First-principles data

## Ir₅In in P6̄2m
PBEsol results
resistivity ρ at 300 K: 32.0 micro-ohm cm

## HfZrTi2N4 in Pmm2
PBEsol results
resistivity ρ at 300 K: 17.4 micro-ohm cm

## InAg6Al in P4/mmm
r2SCAN results
resistivity ρ at 300 K: 6.4 micro-ohm cm

## TiTaWAg in P4mm, keeping the TiTaWRu lattice
r2SCAN results
resistivity ρ at 300 K: 32.6 micro-ohm cm

## Ti₂V₂C₃ in I4/mmm
r2SCAN results
resistivity ρ at 300 K: 39.1 micro-ohm cm

## Pd in Fm-3m, -1.6% biaxial strain in the (110) plane
r2SCAN results
resistivity ρ at 300 K: 8.8 micro-ohm cm
experimental value: unstrained Pd (fcc, Fm-3m): resistivity 10.8 μΩ cm (273 K)

## SrCuGe2Si in I4mm
PBEsol results
resistivity ρ at 300 K: 13.8 micro-ohm cm

## Ta4C2SiGe in P-6m2
PBEsol results
resistivity ρ at 300 K: 17.6 micro-ohm cm

## TaW₂Mo in Pm
PBEsol results
resistivity ρ at 300 K: 4.1 micro-ohm cm

## ZrRh₃ in Pm3̄m, keeping the TiRh₃ lattice
r2SCAN results
resistivity ρ at 300 K: 8.2 micro-ohm cm

## MgZr₃Au₂NiAl₂ in Amm2
r2SCAN results
resistivity ρ at 300 K: 81.2 micro-ohm cm

## TaVMo₂ in Cmmm
PBEsol results
resistivity ρ at 300 K: 7.3 micro-ohm cm

## ordered Zr₀.₇₅Hf₀.₂₅Zn in P4/mmm
r2SCAN results
remark: doubtful
resistivity ρ at 300 K: 31.0 micro-ohm cm

## Sc₃MoSn₂N₂ in P3m1
PBEsol results
resistivity ρ at 300 K: 24.6 micro-ohm cm

## Ba₂Sr₂Zn in P4/mmm
r2SCAN results
resistivity ρ at 300 K: 102.6 micro-ohm cm

## Nb₅WSn₂ in P4̄m2
r2SCAN results
remark: doubtful
resistivity ρ at 300 K: 171.7 micro-ohm cm